| Crystal | Space group | Case | Method | Remark | Result |
|---|---|---|---|---|---|
| Pb₃CdSe₂Te₂ | R-3m, #166 | -0.75% biaxial strain in the (11-20) plane | PBEsol | - | mean electron mass 0.15 m_e |
| GaB₃N₄ | Imm2, #44 | - | r²SCAN+D3(BJ) | - | longest distance from B to its first shell of neighbours 1.585 Å |
| TiMo3S6Te2 | P3m1 | +0.8% biaxial strain in the (0001) plane | HSE06+D3(BJ) | - | density of states within about 0.4 eV of the Fermi level 0.143 states/eV per atom |
| Cs₃Cl₂Br | P-6m2, #187 | -0.8% uniaxial strain along [0001] | LDA | - | calculated smallest direct gap 4.468 eV |
| Tl6Fe2O5 | Cm | on the lattice of K6Fe2O5 | r2SCAN | - | largest spin moment on one atom 3.443 μB |
| HgIn₄As₄Se | R3m, #160 | - | PET-OMat-S+D3(BJ) (machine-learned potential) | - | elastic constant C44 19.60 GPa; Poisson's ratio (Hill average) 0.312; longitudinal speed of sound in a polycrystal 3.704 km/s; transverse speed of sound in a polycrystal 1.936 km/s; elastic Debye temperature 210.4 K |
| Sc₂NiGa | P4/mmm, #123 | - | MACE-MPA-0 (machine-learned potential) | - | bulk modulus 84 GPa |
| VSb₃N₅ | Cm, #8 | - | LDA | - | density of states within about 0.2 eV of the Fermi level 0.254 states/eV per atom |
| InGa₆N₄As₃ | R3m, #160 | +1% biaxial strain in the (0001) plane | PBEsol | - | volume 16.7 Å³/atom |
| K6Fe2O5 | Cm | +0.8% uniaxial strain along [001] | r2SCAN | - | calculated band gap 1.98 eV |
| Sb₃AlN₂As₂ | P3m1, #156 | - | HSE06 | - | energy of formation 0.07 eV/atom |
| orthorhombic Cu₃Ge | - | +1% uniaxial strain along [100] | PET-MAD-S 1.6 (machine-learned potential) | - | volume 12.3 Å³/atom |
| WMoIrCu | Pmm2, #25 | - | r2SCAN | - | volume 14.4 Å³/atom |
| Sr6Ca6SnSi5 | P-6 | +1.5% biaxial strain in the (0001) plane, other dimensions held | PBE0 | - | calculated smallest direct gap 1.017 eV |
| Sr₂LuFeO₆ | Fm-3m, #225 | - | vdW-DF2 | - | net moment 0.30 μB/atom |
| Co₄PdCu | P-6, #174 | +0.8% uniaxial strain along [11-20] | PBEsol | - | net moment 1.19 μB/atom |
| Au₂SnSb₂ | R-3m, #166 | -3% biaxial strain in the (0001) plane | MACE-MPA-0 (machine-learned potential) | - | volume 24.7 Å³/atom |
| AgCuZnSiTe₄ | I-4, #82 | - | PBEsol | - | energy of formation -0.12 eV/atom |
| Zr₆FeBi₂ | P-62m, #189 | - | LAK | - | density of states within about 0.2 eV of the Fermi level 0.848 states/eV per atom |
| CoMo₂Ru₃ | P-6m2, #187 | - | PBEsol | - | density of states within about 0.2 eV of the Fermi level 1.007 states/eV per atom; spin polarisation near the Fermi level -6.32 %; largest spin moment on one atom 1.328 μB |
| Ba4ZnCd | P4/nmm | - | mBEEF | doubtful: it includes the strain energy of another functional's geometry | energy of formation -0.20 eV/atom |
| MgAlGaHfO₆ | R3, #146 | - | MACE-MPA-0 (machine-learned potential) | - | energy of formation -2.91 eV/atom |
| CsLuCl2Br2 | R3m | at 0.5 GPa | r²SCAN+rVV10 | doubtful | mean electron mass 1.69 m_e |
| Pd₃In₂Sn₃ | R-3m, #166 | - | WC | - | calculated band gap 0.00 eV |